Calculated properties

[DFT (r2SCAN)] L12 AuPd3 in Pm-3m: current spin polarization (I_maj − I_min)/(I_maj + I_min) = 4 %, smallest unscreened plasma frequency for any polarisation direction = 6.16 eV, max. eigenvalue of the ω_p tensor = 6.16 eV, electron mean free path–resistivity product λρ_0 = 8.0 10⁻¹⁶ Ω m², ρ × λ (best axis) = 8.0 10⁻¹⁶ Ω m², ρ × λ (worst-case axis) = 8.0 10⁻¹⁶ Ω m²
[DFT (r2SCAN)] L21 AlPd2Zr: current spin polarization (I_maj − I_min)/(I_maj + I_min) = 0.00 %, smallest unscreened plasma frequency for any polarisation direction = 4.69 eV, max. eigenvalue of the ω_p tensor = 4.69 eV, electron mean free path–resistivity product λρ_0 = 11.0 10⁻¹⁶ Ω m², ρ × λ (best axis) = 11.0 10⁻¹⁶ Ω m², ρ × λ (worst-case axis) = 11.0 10⁻¹⁶ Ω m²
[DFT (r2SCAN)] AlZn2Zr2 in Cmmm: current spin polarization (I_maj − I_min)/(I_maj + I_min) = 0.00 %, smallest unscreened plasma frequency for any polarisation direction = 2.74 eV, max. eigenvalue of the ω_p tensor = 3.77 eV, electron mean free path–resistivity product λρ_0 = 20.9 10⁻¹⁶ Ω m², ρ × λ (best axis) = 14.9 10⁻¹⁶ Ω m², ρ × λ (worst-case axis) = 26.4 10⁻¹⁶ Ω m²
[DFT (r2SCAN)] CGaV2 MAX phase: current spin polarization (I_maj − I_min)/(I_maj + I_min) = 0.00 %, smallest unscreened plasma frequency for any polarisation direction = 2.84 eV, max. eigenvalue of the ω_p tensor = 4.48 eV, electron mean free path–resistivity product λρ_0 = 11.8 10⁻¹⁶ Ω m², ρ × λ (best axis) = 10.0 10⁻¹⁶ Ω m², ρ × λ (worst-case axis) = 18.7 10⁻¹⁶ Ω m²
[DFT (r2SCAN)] Pd6Au3In in P21/m: current spin polarization (I_maj − I_min)/(I_maj + I_min) = 0.00 %, smallest unscreened plasma frequency for any polarisation direction = 4.22 eV, max. eigenvalue of the ω_p tensor = 4.72 eV, electron mean free path–resistivity product λρ_0 = 14.2 10⁻¹⁶ Ω m², ρ × λ (best axis) = 13.0 10⁻¹⁶ Ω m², ρ × λ (worst-case axis) = 15.9 10⁻¹⁶ Ω m²
[DFT (r2SCAN)] BaIrSi in P4/nmm: current spin polarization (I_maj − I_min)/(I_maj + I_min) = 0.00 %, smallest unscreened plasma frequency for any polarisation direction = 2.90 eV, max. eigenvalue of the ω_p tensor = 3.18 eV, electron mean free path–resistivity product λρ_0 = 21.5 10⁻¹⁶ Ω m², ρ × λ (best axis) = 17.7 10⁻¹⁶ Ω m², ρ × λ (worst-case axis) = 24.1 10⁻¹⁶ Ω m²
[DFT (r2SCAN)] Ge2RuY2 in C2/m: current spin polarization (I_maj − I_min)/(I_maj + I_min) = 29 %, smallest unscreened plasma frequency for any polarisation direction = 1.65 eV, max. eigenvalue of the ω_p tensor = 2.24 eV, electron mean free path–resistivity product λρ_0 = 35.1 10⁻¹⁶ Ω m², ρ × λ (best axis) = 27.0 10⁻¹⁶ Ω m², ρ × λ (worst-case axis) = 49.0 10⁻¹⁶ Ω m²
[DFT (r2SCAN)] AlCo3Sc2 in R-3m: current spin polarization (I_maj − I_min)/(I_maj + I_min) = 0.00 %, smallest unscreened plasma frequency for any polarisation direction = 2.31 eV, max. eigenvalue of the ω_p tensor = 3.31 eV, electron mean free path–resistivity product λρ_0 = 19.2 10⁻¹⁶ Ω m², ρ × λ (best axis) = 13.4 10⁻¹⁶ Ω m², ρ × λ (worst-case axis) = 24.5 10⁻¹⁶ Ω m²
[DFT (r2SCAN)] HfTe5 in Cmcm: current spin polarization (I_maj − I_min)/(I_maj + I_min) = 0.00 %, smallest unscreened plasma frequency for any polarisation direction = 0.18 eV, max. eigenvalue of the ω_p tensor = 1.24 eV, electron mean free path–resistivity product λρ_0 = 262.7 10⁻¹⁶ Ω m², ρ × λ (best axis) = 151.8 10⁻¹⁶ Ω m², √⟨v_F²⟩ = 4.40 10⁵ m/s
[DFT (r2SCAN)] GaSrZn in Imm2: current spin polarization (I_maj − I_min)/(I_maj + I_min) = 0.00 %, smallest unscreened plasma frequency for any polarisation direction = 3.02 eV, max. eigenvalue of the ω_p tensor = 3.76 eV, electron mean free path–resistivity product λρ_0 = 24.1 10⁻¹⁶ Ω m², ρ × λ (best axis) = 21.3 10⁻¹⁶ Ω m², ρ × λ (worst-case axis) = 26.3 10⁻¹⁶ Ω m²
[DFT (r2SCAN)] L12 NbRu3: current spin polarization (I_maj − I_min)/(I_maj + I_min) = 0.00 %, smallest unscreened plasma frequency for any polarisation direction = 7.86 eV, max. eigenvalue of the ω_p tensor = 7.86 eV, electron mean free path–resistivity product λρ_0 = 4.9 10⁻¹⁶ Ω m², ρ × λ (best axis) = 4.9 10⁻¹⁶ Ω m², ρ × λ (worst-case axis) = 4.9 10⁻¹⁶ Ω m²
[DFT (r2SCAN)] AlC3Hf4 in P63/mmc: current spin polarization (I_maj − I_min)/(I_maj + I_min) = 0.00 %, smallest unscreened plasma frequency for any polarisation direction = 1.90 eV, max. eigenvalue of the ω_p tensor = 3.90 eV, electron mean free path–resistivity product λρ_0 = 27.2 10⁻¹⁶ Ω m², ρ × λ (best axis) = 20.5 10⁻¹⁶ Ω m², ρ × λ (worst-case axis) = 79.5 10⁻¹⁶ Ω m²
[r2SCAN+rVV10] Ag2Zn3 in C2/m: current spin polarization (I_maj − I_min)/(I_maj + I_min) = 0.00 %, √⟨v_F²⟩ = 13.21 10⁵ m/s, smallest unscreened plasma frequency for any polarisation direction = 7.65 eV, electron mean free path–resistivity product λρ_0 = 10.4 10⁻¹⁶ Ω m², ρ × λ (best axis) = 9.7 10⁻¹⁶ Ω m², ρ × λ (worst-case axis) = 11.3 10⁻¹⁶ Ω m²
[DFT (r2SCAN)] Ag2PdS in Cmcm: current spin polarization (I_maj − I_min)/(I_maj + I_min) = 0.00 %, smallest unscreened plasma frequency for any polarisation direction = 1.20 eV, max. eigenvalue of the ω_p tensor = 3.10 eV, electron mean free path–resistivity product λρ_0 = 61.0 10⁻¹⁶ Ω m², ρ × λ (best axis) = 30.8 10⁻¹⁶ Ω m², ρ × λ (worst-case axis) = 164.1 10⁻¹⁶ Ω m²
[DFT (r2SCAN)] Hf3N4Zr2 in C2/m: current spin polarization (I_maj − I_min)/(I_maj + I_min) = 0.00 %, smallest unscreened plasma frequency for any polarisation direction = 3.19 eV, max. eigenvalue of the ω_p tensor = 3.96 eV, electron mean free path–resistivity product λρ_0 = 18.8 10⁻¹⁶ Ω m², ρ × λ (best axis) = 17.2 10⁻¹⁶ Ω m², ρ × λ (worst-case axis) = 21.7 10⁻¹⁶ Ω m²
[DFT (r2SCAN)] Nb3In in Pm-3n: current spin polarization (I_maj − I_min)/(I_maj + I_min) = 0.00 %, smallest unscreened plasma frequency for any polarisation direction = 4.13 eV, max. eigenvalue of the ω_p tensor = 4.13 eV, electron mean free path–resistivity product λρ_0 = 8.7 10⁻¹⁶ Ω m², ρ × λ (best axis) = 8.7 10⁻¹⁶ Ω m², ρ × λ (worst-case axis) = 8.7 10⁻¹⁶ Ω m²
[DFT (r2SCAN)] TaAl in Cmmm: current spin polarization (I_maj − I_min)/(I_maj + I_min) = 0.00 %, smallest unscreened plasma frequency for any polarisation direction = 4.42 eV, max. eigenvalue of the ω_p tensor = 6.16 eV, electron mean free path–resistivity product λρ_0 = 13.7 10⁻¹⁶ Ω m², ρ × λ (best axis) = 10.5 10⁻¹⁶ Ω m², ρ × λ (worst-case axis) = 17.8 10⁻¹⁶ Ω m²
[r2SCAN+rVV10] Bi4GaTe7 in P-3m1: current spin polarization (I_maj − I_min)/(I_maj + I_min) = 0.00 %, √⟨v_F²⟩ = 1.94 10⁵ m/s, smallest unscreened plasma frequency for any polarisation direction = 0.95 eV, electron mean free path–resistivity product λρ_0 = 76.7 10⁻¹⁶ Ω m², ρ × λ (best axis) = 68.1 10⁻¹⁶ Ω m², ρ × λ (worst-case axis) = 102.4 10⁻¹⁶ Ω m²
[DFT (r2SCAN)] AlNi4Si3 in R3: current spin polarization (I_maj − I_min)/(I_maj + I_min) = 0.00 %, smallest unscreened plasma frequency for any polarisation direction = 3.05 eV, max. eigenvalue of the ω_p tensor = 3.13 eV, electron mean free path–resistivity product λρ_0 = 23.4 10⁻¹⁶ Ω m², ρ × λ (best axis) = 23.3 10⁻¹⁶ Ω m², ρ × λ (worst-case axis) = 23.4 10⁻¹⁶ Ω m²
[DFT (r2SCAN)] In3Sc2 in P4/m: current spin polarization (I_maj − I_min)/(I_maj + I_min) = -17 %, smallest unscreened plasma frequency for any polarisation direction = 3.10 eV, max. eigenvalue of the ω_p tensor = 3.44 eV, electron mean free path–resistivity product λρ_0 = 19.7 10⁻¹⁶ Ω m², ρ × λ (best axis) = 15.9 10⁻¹⁶ Ω m², ρ × λ (worst-case axis) = 22.4 10⁻¹⁶ Ω m²
[DFT (r2SCAN)] SiTc2 in Pnma: current spin polarization (I_maj − I_min)/(I_maj + I_min) = 0.00 %, smallest unscreened plasma frequency for any polarisation direction = 2.46 eV, max. eigenvalue of the ω_p tensor = 4.24 eV, electron mean free path–resistivity product λρ_0 = 12.3 10⁻¹⁶ Ω m², ρ × λ (best axis) = 7.8 10⁻¹⁶ Ω m², ρ × λ (worst-case axis) = 19.9 10⁻¹⁶ Ω m²
[DFT (r2SCAN)] SrMgIn3 in I-4m2: current spin polarization (I_maj − I_min)/(I_maj + I_min) = 0.00 %, smallest unscreened plasma frequency for any polarisation direction = 3.11 eV, max. eigenvalue of the ω_p tensor = 4.75 eV, electron mean free path–resistivity product λρ_0 = 25.5 10⁻¹⁶ Ω m², ρ × λ (best axis) = 20.9 10⁻¹⁶ Ω m², ρ × λ (worst-case axis) = 45.4 10⁻¹⁶ Ω m²
[r2SCAN+rVV10] Ba2Bi3 in Immm: current spin polarization (I_maj − I_min)/(I_maj + I_min) = 0.00 %, √⟨v_F²⟩ = 6.68 10⁵ m/s, smallest unscreened plasma frequency for any polarisation direction = 1.04 eV, electron mean free path–resistivity product λρ_0 = 26.9 10⁻¹⁶ Ω m², ρ × λ (best axis) = 12.7 10⁻¹⁶ Ω m², ρ × λ (worst-case axis) = 188.2 10⁻¹⁶ Ω m²
[r2SCAN+rVV10] CrSi2-type HfSn2: current spin polarization (I_maj − I_min)/(I_maj + I_min) = 0.00 %, √⟨v_F²⟩ = 7.08 10⁵ m/s, smallest unscreened plasma frequency for any polarisation direction = 4.37 eV, electron mean free path–resistivity product λρ_0 = 16.2 10⁻¹⁶ Ω m², ρ × λ (best axis) = 14.9 10⁻¹⁶ Ω m², ρ × λ (worst-case axis) = 19.7 10⁻¹⁶ Ω m²
[r2SCAN+rVV10] Cs2Pd2Sn in R-3m: current spin polarization (I_maj − I_min)/(I_maj + I_min) = -8 %, √⟨v_F²⟩ = 5.48 10⁵ m/s, smallest unscreened plasma frequency for any polarisation direction = 1.05 eV, electron mean free path–resistivity product λρ_0 = 23.6 10⁻¹⁶ Ω m², ρ × λ (best axis) = 16.5 10⁻¹⁶ Ω m², ρ × λ (worst-case axis) = 166.3 10⁻¹⁶ Ω m²
[DFT (r2SCAN)] C4NbTi3 in Cmmm: current spin polarization (I_maj − I_min)/(I_maj + I_min) = 0.00 %, smallest unscreened plasma frequency for any polarisation direction = 5.11 eV, max. eigenvalue of the ω_p tensor = 5.19 eV, electron mean free path–resistivity product λρ_0 = 12.6 10⁻¹⁶ Ω m², ρ × λ (best axis) = 12.5 10⁻¹⁶ Ω m², ρ × λ (worst-case axis) = 12.8 10⁻¹⁶ Ω m²
[DFT (r2SCAN)] D022 Al3Hf: current spin polarization (I_maj − I_min)/(I_maj + I_min) = 0.00 %, smallest unscreened plasma frequency for any polarisation direction = 4.76 eV, max. eigenvalue of the ω_p tensor = 5.17 eV, electron mean free path–resistivity product λρ_0 = 15.2 10⁻¹⁶ Ω m², ρ × λ (best axis) = 14.8 10⁻¹⁶ Ω m², ρ × λ (worst-case axis) = 16.0 10⁻¹⁶ Ω m²
[r2SCAN+rVV10] Ga3Se4 in P-43m: current spin polarization (I_maj − I_min)/(I_maj + I_min) = 0.00 %, √⟨v_F²⟩ = 5.91 10⁵ m/s, smallest unscreened plasma frequency for any polarisation direction = 3.58 eV, electron mean free path–resistivity product λρ_0 = 23.2 10⁻¹⁶ Ω m², ρ × λ (best axis) = 23.2 10⁻¹⁶ Ω m², ρ × λ (worst-case axis) = 23.2 10⁻¹⁶ Ω m²
[DFT (r2SCAN)] Ni3Te4 in C2/m: current spin polarization (I_maj − I_min)/(I_maj + I_min) = 0.00 %, smallest unscreened plasma frequency for any polarisation direction = 3.76 eV, max. eigenvalue of the ω_p tensor = 4.54 eV, electron mean free path–resistivity product λρ_0 = 15.4 10⁻¹⁶ Ω m², ρ × λ (best axis) = 13.1 10⁻¹⁶ Ω m², ρ × λ (worst-case axis) = 18.1 10⁻¹⁶ Ω m²
[r2SCAN+rVV10] KCo2N2 in I4/mcm: current spin polarization (I_maj − I_min)/(I_maj + I_min) = 0.00 %, √⟨v_F²⟩ = 4.79 10⁵ m/s, smallest unscreened plasma frequency for any polarisation direction = 0.11 eV, electron mean free path–resistivity product λρ_0 = 49.0 10⁻¹⁶ Ω m², ρ × λ (best axis) = 32.7 10⁻¹⁶ Ω m², Drude plasma frequency for E ∥ a = 2.73 eV
[DFT (r2SCAN)] Rh3S2Tl2 in R-3m: current spin polarization (I_maj − I_min)/(I_maj + I_min) = 0.00 %, smallest unscreened plasma frequency for any polarisation direction = 2.87 eV, max. eigenvalue of the ω_p tensor = 3.12 eV, electron mean free path–resistivity product λρ_0 = 19.3 10⁻¹⁶ Ω m², ρ × λ (best axis) = 17.5 10⁻¹⁶ Ω m², ρ × λ (worst-case axis) = 20.4 10⁻¹⁶ Ω m²
[DFT (r2SCAN)] Ge2Hf in P6222: current spin polarization (I_maj − I_min)/(I_maj + I_min) = 0.00 %, smallest unscreened plasma frequency for any polarisation direction = 4.99 eV, max. eigenvalue of the ω_p tensor = 5.42 eV, electron mean free path–resistivity product λρ_0 = 13.7 10⁻¹⁶ Ω m², ρ × λ (best axis) = 12.8 10⁻¹⁶ Ω m², ρ × λ (worst-case axis) = 15.9 10⁻¹⁶ Ω m²